First-principles data

## Zn9Pt2Y3 in C2/m, neutral Pt on the Zn site (5-fold site), relative to the pure elements, supercell of 28 atoms
BEEF-vdW results
remark: doubtful: it includes the strain energy of another functional's geometry
energy of formation: -1.01 eV

## Cs2PdI2Cl4 in I4/mmm, neutral Cs vacancy, 36-atom cell, from the pure elements
r²SCAN+SOC results
remark: doubtful: it includes the strain energy of another functional's geometry
energy of formation: 4.84 eV

## Zr3B4 in Immm, neutral Zr vacancy (12-fold site), 35-atom simulation cell, B-rich chemical potentials
GGA-PBEsol results
energy of formation: 4.58 eV

## hafnium pentatelluride (HfTe5), neutral Hf on the Te site (site 5 of 5) in a sheet, 30-atom simulation cell, Hf-rich chemical potentials
HSE results
remark: doubtful: a label or description may not fit the structure that was computed
energy of formation: -1.72 eV

## Ti3Ta3Ge4 in C2, neutral Ge-on-Ta antisite (6-fold site), 30-atom cell, from the pure elements
HSE results
remark: doubtful: it includes the strain energy of another functional's geometry
energy of formation: 3.57 eV

## Ag2CaBa2S4 in C2/m, neutral Ca vacancy, relative to the pure elements, supercell of 36 atoms
r²SCAN results
remark: doubtful: it includes the strain energy of another functional's geometry
energy of formation: 6.50 eV

## Sc4S3 in Cmmm, neutral Sc vacancy (4-fold site), 28-atom cell, Sc-rich
optB88-vdW results
remark: doubtful: it includes the strain energy of another functional's geometry
energy of formation: 1.83 eV

## Mg3Y in Pm-3m, neutral Y vacancy, 32-atom cell, Y-rich
GGA-PBEsol results
energy of formation: 1.79 eV

## Zn2SSe in Pmm2, neutral Zn-on-S antisite (site 1 of 3), 24-atom cell, from the pure elements
MACE-MPA-0+D3(BJ) (machine-learned potential) results
energy of formation: 4.16 eV

## Mg2EuSb2 in P-3m1, neutral Mg vacancy, relative to the pure elements, supercell of 30 atoms
GGA-PBEsol results
energy of formation: 1.43 eV

## Pt4S4Se3Te in Pm, neutral S on the Pt site (site 2 of 4), relative to the pure elements, supercell of 24 atoms
r²SCAN+D3(BJ) results
energy of formation: 2.54 eV

## PtTaSSe3 in P3m1, neutral Se on the S site, relative to the pure elements, supercell of 24 atoms
AM05 results
remark: doubtful: it includes the strain energy of another functional's geometry
energy of formation: 0.20 eV

## TlSe-type InKS2, neutral interstitial H atom, relative to the pure elements, supercell of 32 atoms
PET-OMat-S (machine-learned potential) results
energy of formation: 1.13 eV

## VHf4C5 in I4/mmm, neutral Hf vacancy (site 2 of 2), relative to the pure elements, supercell of 50 atoms
r²SCAN+SOC results
remark: doubtful: it includes the strain energy of another functional's geometry
energy of formation: 8.56 eV

## Zn6CdMgO8 in P3m1, neutral Zn vacancy (site 1 of 2), relative to the pure elements, supercell of 32 atoms
r²SCAN results
energy of formation: 6.06 eV

## SnGe4Si in Pm, neutral Si-on-Sn antisite (next to 4 Ge), 24-atom cell, from the pure elements
r²SCAN+rVV10 results
remark: doubtful: it includes the strain energy of another functional's geometry
energy of formation: -0.01 eV